First-principles data

Task: estimate the rev-vdW-DF2//r2SCAN+rVV10 result for the reaction Si(OH)(OtBu)3 → Si(OtBu)3* + OH* (Si(OH)(OtBu)3 = tris(tert-butoxy)(hydroxy)silane) on bare Cu(111) surface (1.48 nm² cell) (remark: not checked against measurements).
Answer: reaction energy with the products still adsorbed and the surface annealed, referenced to the separated reactants 0.18 eV

Q: What does transition-state theory on rev-vdW-DF2//r2SCAN+rVV10 give for the reaction C3H9Si* → CH3* + C2H6Si* at a full inhibitor layer of (dimethylamino)trimethylsilane (bound by SiMe3(NMe2) → SiC3H9* + C2H6N*; 1.2 per nm²) on W(110)-(2×1)-O (0.5 ML, threefold hollow sites) (1.70 nm² cell) (remark: r2SCAN+rVV10 missed its lab check on layers' densities and losses; faster ways of decomposing weren't searched; the product can fall back, so it assumes a further step that takes 1 s; the products may lie far above their lowest places; with estimated vibrations)?
A: The log10 of the site-normalised net rate (s⁻¹) at 150 °C, parallel reactions not considered is -8.1, the log10 of the site-normalised net rate (s⁻¹) at 250 °C, parallel reactions not considered is -5.8, the log10 of the site-normalised net rate (s⁻¹) at 350 °C, parallel reactions not considered is -5.0 and the log10 of the site-normalised net rate (s⁻¹) at 450 °C, parallel reactions not considered is -4.4.

Q: What does transition-state theory on r2SCAN+rVV10 give for the reaction MoO2Cl2 → MoOCl2* + O* at a full inhibitor layer of aniline (bound by aniline → C6H6N* + ½ H2; 3.9 per nm²) on clean distorted cubic-phase TaN(100) (1.54 nm² cell, gas at 10 Pa) (remark: not checked against measurements; from a constrained structure, not a true saddle; its electronic state is in doubt; other bonds change too; the adsorbed precursor is ionized, so this holds only at about one per cell; the ideal slab's distortion is peculiar to this cell; with estimated vibrations)?
A: The Arrhenius parameter E$_{a}$ for the rate constant from the adsorbed state at 400 °C is 0.34 eV, the log10 of the pre-exponential factor for the reaction from the adsorbed state in s⁻¹ at 400 °C is 9.9 and the log10[k(400 °C)/s⁻¹] for the adsorbed precursor state reacting is 7.3.

Task: estimate the r2SCAN+rVV10 result for the reaction NiCp2 → C10H9Ni* + H* (by C-H scission, with the H going to the surface's N; NiCp2 = bis(cyclopentadienyl)nickel) on clean TiN (100) facet (1.16 nm² cell) (remark: this method missed its lab check on barriers; a higher saddle may lie on the way; a lower path may exist; the adsorbed molecule has a nearly broken bond).
Answer: activation barrier from the adsorbed state 1.36 eV

Q: What does transition-state theory on ωB97M-V//r2SCAN+rVV10 give for the reaction Ru(tmm)(CO)3 → Ru(tmm)(CO)2* + CO (Ru(tmm)(CO)3 = tricarbonyl(trimethylenemethane)ruthenium) at a full inhibitor layer of (dimethylamino)dimethyl(octyl)silane (bound by SiMe2(nOct)(NMe2) + H* → SiC10H23* + C2H7N; 2.8 per nm²) on a-SiO$_{2}$ with an OH site density of 4.1 sites/nm² (1.45 nm² cell, gas at 10 Pa) (remark: not checked against measurements; from a constrained structure, not a true saddle; one patch of a glass that a learned potential made; the slab has a lower form; with estimated vibrations)?
A: The log10[k(250 °C)/s⁻¹] for the adsorbed precursor state reacting is -25.0.

Task: estimate the optB88-vdW//r2SCAN+rVV10 result for the reaction Al(iBu)3 → Al(iBu)2* + iBu* (Al(iBu)3 = triisobutylaluminium) at a full inhibitor layer of (dimethylamino)trimethylsilane (bound by SiMe3(NMe2) → SiC5H14N* + ½ H2; 1.9 per nm²), less one molecule per cell, on bare Ru(0001) surface (1.57 nm² cell) (remark: not checked against measurements).
Answer: reaction energy from the separated reactants to the adsorbed products -2.48 eV

Q: What does rev-vdW-DF2//r2SCAN+rVV10 give for the reaction O-H* + HfCl4 → O-HfCl3* + HCl at a full inhibitor layer of p-toluidine (bound by toluidine + OH* → C7H8N* + H2O; 4.2 per nm²) on a-HfO$_{2}$ with an OH site density of 6.7 sites/nm² (1.19 nm² cell) (remark: not checked against measurements; an unconfirmed saddle; one patch of a glass that a learned potential made; other bonds change too)?
A: The energy of the transition state with respect to the separated reactants is 1.65 eV, the activation barrier from the adsorbed state is 2.00 eV and the increase in TS energy caused by the inhibitor, relative to the uninhibited surface, each at its best site is 2.97 eV.

Q: What does transition-state theory on rev-vdW-DF2//r2SCAN+rVV10 give for tetrakis(dimethylamido)hafnium adsorbed on a full inhibitor layer of (dimethylamino)trimethylsilane (bound by SiMe3(NMe2) + H* → SiC3H9* + C2H7N; 2.3 per nm²) on hydroxylated rutile-type SnO$_{2}$(110) with 4.7 μ1-OH and 4.7 μ2-OH per nm² (1.29 nm² cell, gas at 10 Pa) (remark: not checked against measurements; sensitive to the slab's thickness; with estimated vibrations)?
A: The log₁₀ of the equilibrium fractional surface coverage of the undissociated molecule at 250 °C, reactions excluded is -10.7.

Task: estimate the optB88-vdW//r2SCAN+rVV10 result for the reaction MoCl5 → MoCl4* + Cl* at a full inhibitor layer of (dimethylamino)dimethyl(3,3,3-trifluoropropyl)silane (bound by SiMe2(C2H4CF3)(NMe2) → SiC7H15NF3* + ½ H2; 2.0 per nm²) on bare Mo(110) (1.54 nm² cell) (remark: not checked against measurements; other bonds change too).
Answer: reaction energy from the separated reactants to the adsorbed products -5.17 eV

Task: estimate the transition-state theory on optB88-vdW//r2SCAN+rVV10 result for the reaction [C4H9S]* + MoCl5 → Cl* + [C4H9S]MoCl4 at a full inhibitor layer of butanethiol (bound by BuSH → C4H9S* + H*; 3.6 per nm²) on pristine Si–Co–Si trilayer-terminated CoSi$_{2}$(111) (1.10 nm² cell, gas at 10 Pa) (remark: not checked against measurements; each molecule is taken to wait as the bound ion; other bonds change too; with estimated vibrations).
Answer: log10(k$_{rev}$/s⁻¹) at 400 °C 4.6, k$_{B}$ T² d ln k$_{des}$/dT for the gaseous product at 400 °C 1.15 eV and lg(k$_{des}$/s⁻¹) for gaseous product desorption, T = 400 °C 12.1

Q: What does transition-state theory on optB88-vdW//r2SCAN+rVV10 give for the reaction HfCl4 → HfCl3* + Cl* at a full inhibitor layer of butanethiol (bound by BuSH → C4H9S* + ½ H2; 7.0 per nm²), less one molecule per cell, on bare Rh(111) surface (0.99 nm² cell, gas at 10 Pa) (remark: not checked against measurements; from a constrained structure, not a true saddle; its electronic state is in doubt; r2SCAN+rVV10's magnetism here may be an artefact; the inhibitors move aside, over an unknown barrier; the reference layer relaxed to a lower form; the top may be a constrained point on the way into the layer; with estimated vibrations)?
A: The log10[k(250 °C)/s⁻¹] for the adsorbed precursor state reacting is -20.9.

Q: What does transition-state theory on r2SCAN+rVV10 give for the reaction MoO2Cl2 → MoOCl2* + O* at a full inhibitor layer of aniline (bound by aniline → C6H6N* + ½ H2; 4.3 per nm²) on clean NiAl (110) facet (0.92 nm² cell, gas at 10 Pa) (remark: not checked against measurements; from a constrained structure, not a true saddle; the inhibitors move aside, over an unknown barrier; the top may be a constrained point on the way into the layer; with estimated vibrations)?
A: The Arrhenius parameter E$_{a}$ for the rate constant from the adsorbed state at 400 °C is 1.12 eV, the log10 of the pre-exponential factor for the reaction from the adsorbed state in s⁻¹ at 400 °C is 12.2, the log10[k(400 °C)/s⁻¹] for the adsorbed precursor state reacting is 3.8, the log10(k$_{rev}$/s⁻¹) at 400 °C is -4.4 and the log10 of the reactive sticking probability at 400 °C is -10.9.